Calculations on ordered Mg$_{0.7}$Cd$_{0.3}$Se$_{0.2}$S$_{0.8}$ in P3m1 with DFT (r2SCAN) yield a volume of 24 Å³/atom.
Calculations on monoclinic MnSb$_2$S$_4$ with r2SCAN+rVV10 yield a bulk modulus of 30 GPa.
With hybrid DFT (HSE06), we obtain for Ga$_2$ZnON$_2$ in Cmc2$_1$ a formation energy of -0.9 eV/atom.
With DFT (r2SCAN), we obtain for Zr$_2$Be$_3$O$_7$ in P$\bar{4}$2$_1$m a bulk modulus of 200 GPa.
With r2SCAN+rVV10, we obtain for La4Se4I in I4/m a net magnetic moment of 0.0 μB/atom.
With Boltzmann equation in r2SCAN, we obtain for Pd$_2$NiCu$_3$O$_6$ in I4$_1$22 (temperature: 300) (remark: without scattering by spins) a mean lattice thermal conductivity in r2SCAN at 300 K of 44.2 W/(m K), a lattice thermal conductivity in its worst direction at 300 K by the Boltzmann equation in r2SCAN of 37.35 W/(m K) and a ratio of the best direction's lattice thermal conductivity to the worst's at 300 K by the Boltzmann equation in r2SCAN of 1.28.
Calculations on Al$_2$YC$_2$ in P$\bar{3}$m1 with DFT (r2SCAN) yield a bulk modulus of 158 GPa.
Calculations on Be$_3$Au$_4$ in P4/mmm (spin-orbit: if heavy) with Eliashberg theory (on r2SCAN's linear response, with PBEsol's spin-orbit correction) yield a coherence length without defects in r2SCAN, with any correction for spin-orbit coupling of 380 nm, a spread of the superconducting gap over the Fermi surface in r2SCAN, with any correction for spin-orbit coupling of 56 % and a product of λ and the phonons' mean square energy in r2SCAN, with any correction for spin-orbit coupling of 306 meV².
Calculations on DyHf4Hg5 in Cmmm with DFT (r2SCAN) yield a density of 14.18 g/cm³, an energy above competing phases of 36 meV/atom and a states at Fermi level of 0.59 per eV per atom.
With r2SCAN+rVV10, we obtain for the (010) surface of TaTe5 in Cmcm a work function of 4.2 eV.
Calculations on Tl2CuCdScTe4 in P3m1 with hybrid DFT (HSE06) yield a calculated least direct gap of 1.51 eV.
Calculations on the (211) surface of AgIn in Pm-3m with r2SCAN+rVV10 (remark: perhaps lowered by a distortion) yield a surface energy of 0.6 J/m2.
Calculations on Sr$_5$Ge$_2$N$_6$ in C2/c with hybrid DFT (HSE06) yield a formation energy of -0.6 eV/atom.
Calculations on InTbF$_4$ in Cm with hybrid DFT (HSE06) (remark: 4f levels left out) yield a calculated least direct gap of 3.66 eV.
Calculations on BeLi$_2$SiO$_4$ in C222$_1$ with DFT (r2SCAN) yield a lattice thermal conductivity in its best direction at 300 K by the Boltzmann equation in r2SCAN of 17.11 W/(m K).
Calculations on CdNa$_4$P$_2$ in P2$_1$/m with G0W0 from r2SCAN, with spin-orbit coupling where it matters, averaged at 300 K, over all directions yield a mean electron mass by G0W0 of 0.15 mₑ.
Calculations on CuAg$_3$Si$_2$Te$_6$ in P1 with hybrid DFT (HSE06) yield a calculated least direct gap of 0.93 eV.
Calculations on Ta$_2$ScCaO$_3$N$_3$ in R3 with hybrid DFT (HSE06) yield a formation energy of -2.2 eV/atom.
With r2SCAN+rVV10, we obtain for BiNaSe$_2$ in Fd$\bar{3}$m a density of 6.15 g/cm³, an energy above competing phases of -76 meV/atom and a cohesive energy of 3.13 eV/atom. Experimentally, BiNaSe2 (NaCl type, disordered cations, Fm-3m) has a density of 6.4 g/cm³ (powder, pycnometer).
Calculations on the (110) Sn$_2$Na$_2$S$_3$ surface in I2$_1$3 with r2SCAN+rVV10 (remark: may be polar) yield a surface energy of 0.5 J/m2.
With DFT (r2SCAN), we obtain for Ba$_2$Te$_7$O$_{16}$ in P1 a density of 5.17 g/cm³, an energy above competing phases of 71 meV/atom and a cohesive energy of 4.05 eV/atom.
With hybrid DFT (HSE06), we obtain for tetragonal TlInTe2 in I4/mcm a calculated least direct gap of 1.08 eV and a calculated band gap with spin-orbit coupling of 0.84 eV. When it is measured, the band gap is 0.86 eV (indirect).
With hybrid DFT (HSE06), we obtain for ZrHf$_2$N$_4$ in R$\bar{3}$m a calculated least direct gap of 2.20 eV, a density of 9.94 g/cm³ and an energy above competing phases of 74 meV/atom.
With DD-r2SCANH, we obtain for CoAlB$_2$O$_6$ in P2/c a calculated band gap of 4.5 eV.